formula	space group	system	functional	remark	conduction-band effective mass [m_0]	measured
Ge3Si5	Cm	+3% uniaxial strain along [100], other dimensions held	DFT-LDA	doubtful: the gap is so narrow that the bands may be inverted	0.25	-
Al4PAsSb2	Cm	-	PBE+D3(BJ)	-	0.14	-
tetragonal GaInN2	P-4m2	-	GGA-PBEsol	doubtful: the gap is so narrow that the bands may be inverted	0.05	-
monoclinic Nb2YLaO8	C2	-	GGA-PBEsol	doubtful	1.27	-
In2Si2O7	C2/m	-	mBJ	-	0.45	-
In2Ga2Al3As7	I-4m2	on the lattice of In2Ga2Al3P7	GGA-PBE	-	0.11	-
Ba2SrTi3O9	Cmmm	-	GGA-PBEsol	-	0.56	-
orthorhombic CSi2O6	C222	-	PW91	-	0.92	-
monoclinic ZnMgSi2N4	P21	+1.6% uniaxial strain along [100], other dimensions held	GGA-PBEsol	-	0.34	-
triclinic In8GeSiO16	P-1	at 4 GPa	GGA-PBE	-	0.21	-
monoclinic SnSi2O6	C2	-	DFT-LDA	-	0.54	-
hexagonal GaInS2	P-6m2	+2% biaxial strain in the (0001) plane, other dimensions held	PBE+D3(BJ)	-	0.15	-
tetragonal Sn3Pb2CaO9	P4mm	-	optB88-vdW	-	0.23	-
trigonal Zr3Sr2BaO9	P-3m1	-	GGA-PBEsol	-	0.48	-
rhombohedral Hf5SnN8	R-3m	-1% biaxial strain in the (0001) plane	GGA-PBE	-	0.32	-
4H-silicon carbide	-	-2.4% biaxial strain in the (0001) plane	GGA-PBE	-	0.35	unstrained SiC (4H, P63mc): electron mass 0.36 m_e (300 K)
orthorhombic PbZrO3 (PZO)	Amm2	-1% uniaxial strain along [010]	GGA-PBE	-	0.36	-
monoclinic Zn2CdMgO4	Pm	+2% biaxial strain in the (100) plane	GGA-PBE	-	0.16	-
monoclinic Zn3CdS3Se	Cm	-0.8% biaxial strain in the (001) plane	GGA-PBE	-	0.14	-
tetragonal Pb2BiNaO6	P4mm	-	mBJ	-	0.32	-
rhombohedral ZrHfCs4I12	R-3m	-	GGA-PBEsol	doubtful	1.10	-
tetragonal AlB3N4	P-4m2	+1.5% biaxial strain in the (110) plane	DFT-LDA	-	0.48	-
rhombohedral Ga2InScO6	R3	+1.5% biaxial strain in the (0001) plane, other dimensions held	r²SCAN	-	0.29	-
cubic BZO	Pm-3m	-2.4% uniaxial strain along [110]	vdW-DF-cx	-	0.47	-
cubic CaHF (calcium hydride fluoride)	F-43m	-	TPSS	doubtful	2.82	-
rhombohedral SnZn2GeO6	R3	+1.5% biaxial strain in the (0001) plane, other dimensions held	GGA-PBE	-	0.17	-
tetragonal SrSnO3 (strontium stannate)	P4/mbm	-1.5% biaxial strain in the (001) plane	GGA-PBE	-	0.28	-
trigonal GaIn3Te2Se2	P3m1	+2% uniaxial strain along [1-100]	r2SCAN+D3(BJ)	-	0.10	-
hexagonal AgLa3SiS7	P63	-	PBE+D3(BJ)	-	1.01	-
LuTaO4	Pnc2	-	DFT-LDA	-	1.27	-
monoclinic Sn3HfO8	P2/m	-	GGA-PBE	-	0.22	-
monoclinic Li2AsPS6	Cm	+2% biaxial strain in the (100) plane	r²SCAN	-	2.22	-